## rock-salt MgO, magnesium-site niobium, charge 0, spin 3/2, about Oh symmetry, nucleus: O with 5 Mg at 2.02 to 2.12 Å and 1 Nb at 2.21 Å, 2.21 Å from the atom with the most spin, mean of 6 alike
HSE06 results
isotropic ¹⁷O hyperfine coupling a: 0.09 MHz
axial ¹⁷O hyperfine coupling b (A∥ = a + 2b): 2.09 MHz
quadrupole coupling eQVzz/h of ¹⁷O: -0.67 MHz
field-gradient asymmetry η: 0.00
net spin on the atom (in its Voronoi cell): 0.102 electrons
net p spin on the atom (in its PAW sphere): 0.032 electrons

## SiH2I2* → SiH2I* + I* step on Si-terminated t-MoSi2(112) at a PF3 precoverage of 4.0 nm⁻², 1.24 nm² cell
harmonic transition-state theory on rev-vdW-DF2 results
remark: this method missed its lab check on clean surfaces' barriers; the surface itself rearranges; the layer rearranges into a lower form than its reference; an adsorbed state may be short-lived; the layer has a lower arrangement that the search missed; counts from the reactant's rearranged layer; the top may be too high, as its layer is in a higher form than the reactant's; the search may have missed a lower arrangement of the layer; only an estimate, as no saddle converged
log10 of the forward rate constant in s⁻¹ (200 °C): 7.4
log10 of the forward rate constant in s⁻¹ (300 °C): 8.1
log10 of the forward rate constant in s⁻¹ (400 °C): 8.6

## AlH(CH2CHCH2) adsorbed on Al-terminated Ni2Al3(10-11)
optB88-vdW//rev-vdW-DF2 results
remark: the same calculation in rev-vdW-DF2 missed its lab check
formation energy (against Al(s), CH4(g) and H2(g)): 1.45 eV

## bare bixbyite In2O3(111), recoil ejection of In from the surface, kick 25° from the outward normal at a random open azimuth to the In atom, which has 5 In-O bonds to the surface and lies 0.87 Å below the highest atom, 1.78 nm² cell at 0 K, one trajectory after a recoil of 17.47 eV
r²SCAN molecular dynamics results
gain in potential energy (at 11.42 fs): 1.45 eV
gain in potential energy (at 22.16 fs): 3.28 eV
gain in potential energy (at 33.76 fs): 4.79 eV
gain in potential energy (at 46.1 fs): 5.76 eV
gain in potential energy (at 59.28 fs): 7.47 eV
gain in potential energy (at 73.63 fs): 8.71 eV

## bare rhodium (111) substrate, band of the C-H stretch of CH2 bonded to C and two Rh (mixed with the C-H stretch of CH3 bonded to C; the higher in wavenumber of 2 such; one mode per cell) at the reacting site before the step Et* + H* → C2H6 (earlier: C2H6 dissociates at a bond to H), 1.0 nm² cell
r²SCAN+rVV10 results
remark: such values missed their lab check in r2SCAN+rVV10
harmonic wavenumber: 3012 cm-1
anharmonic wavenumber (Morse estimate): 2878 cm-1
harmonic wavenumber with D in place of H: 2210 cm-1

## wurtzite AlN (space group P63mc), nitrogen-site phosphorus, charge +4, atom: P with 2 N at 1.76 to 1.88 Å and 4 Al at 2.16 to 2.57 Å, part of the defect
r2SCAN results
remark: metastable, as the same atoms form a lower defect
Bader charge of P (ground state): 0.25 e

## amorphous GeO2, reaction Ge-O + NH3 → Ge-NH2 + H-O of one molecule with one Ge-O bond, at one 1.75 Å bond picked for a low transition state, with the attacked Ge bonded to 4 O, and the leaving O to 2 Ge at an angle of 160° to the bond
r²SCAN+rVV10 results
remark: not checked against measurements; a learned potential made the glass
energy of the molecule beside the bond before it reacts (relative to the free gas and the empty glass): -1.20 eV

## Ge(001)-(2×1):Cl surface, apart from the reacting sites, reaction SnH4(g) → SnH3* + H* (dissociative adsorption) at the two atoms of one dimer (bare Ge and bare Ge), 2.56 nm² cell
RPBE//r²SCAN+rVV10 results
remark: not checked against measurements
adsorption energy before reaction (negative if bound): -0.29 eV
reaction energy (from the separated reactants to the product): -1.17 eV

## tetragonal SrTiO3, sodium–scandium complex (Na_Sr–Sc_Ti), charge -1, spin 1/2, about C1 symmetry, nucleus: Ti with 6 O at 1.86 to 2.07 Å, 2.05 Å from the atom with the most spin
HSE06 results
remark: this charge is never the stable one; some of the distortion may be the host's own
net p spin on the atom (in its PAW sphere): -0.003 electrons
net d spin on the atom (in its PAW sphere): -0.028 electrons

## initial intermediate in aqueous-phase Si–Ge bond breaking by NH2O⁻ in the Si(GeH3)2(OH)–GeH3 cluster model of SiGe, 3 further explicit waters, etchant at 1 mol/L, associative path; at this point: adduct
B3LYP-D4/C-PCM results
Si-Ge distance (bond to the leaving group): 2.602 Å

## reaction NO* → N* + O* on Al/Cu-terminated η2-CuAl(001) (axes b < c < a)
r²SCAN+rVV10//rev-vdW-DF2 results
remark: not checked against measurements
reaction energy (each species adsorbed separately): -2.57 eV

## initially bare rutile SnO2(110), after replacing 1.6 O per nm² by S, 1.29 nm² cell
RPBE//r²SCAN+rVV10 results
remark: sensitive to the slab's thickness
shift of the vacuum level from the unmodified surface (against the potential deep in the slab): 0.08 eV